BaAu2GeSe3S (P1, no. 1) by r²SCAN+rVV10 and r²SCAN -> highest figure of merit for piezoelectric energy harvesting 0.97 GPa
CsAs4F13 (I-4, no. 82) by DFT-r2SCAN -> highest figure of merit for piezoelectric energy harvesting 3.7 GPa